Simulation summary

formula & symmetry & functional & calculated band gap [eV] \\
\hline
Lu$_4$In$_2$Se$_7$ & #11 & r2SCAN+rVV10 & 0.74 \\